Calculated properties

FeCo₄Ga [C2/m] was studied in MACE-MPA-0 (machine-learned potential), where its arithmetic mean of the Voigt and Reuss shear moduli equals 60.85 GPa, its aggregate Young's modulus Y (VRH) equals 164.7 GPa, its ν (Hill average) equals 0.354, its aggregate compressional wave velocity VP equals 5.597 km/s, its shear sound speed (polycrystalline) equals 2.664 km/s and its Debye temperature from elastic constants equals 393.4 K.